## NiAgCu2 [P-3m1]
PET-OMat-S (machine-learned potential) results
bulk modulus B: 136 GPa

## Nb2PtNiSi2 [P21/m]
MACE-MPA-0 (machine-learned potential) results
bulk modulus B: 239 GPa

## tetragonal Si2 Sn1 [#119]
DFT-r2SCAN results
bulk modulus B: 73 GPa

## rhombohedral Ga2 Se1 Te1 [#160]
PET-MAD-S 1.6+D3(BJ) (machine-learned potential) results
bulk modulus B: 29 GPa

## CuAlW2O8 [P2]
MACE-MPA-0 (machine-learned potential) results
bulk modulus B: 155 GPa

## cubic Al1 Mn1 Ru1 Ta1 [#216]
SevenNet-0 (machine-learned potential) results
bulk modulus B: 197 GPa

## Sb [P63/mmc]
PBE+D3(BJ) results
bulk modulus B: 57 GPa
expt.: Sb (R-3m): bulk modulus = 38.3 GPa (measurement temperature between 1 and 300 K)

## cubic zinc sulphide
DFT-r2SCAN results
bulk modulus B: 80 GPa
expt.: bulk modulus = 77.6 GPa (zincblende)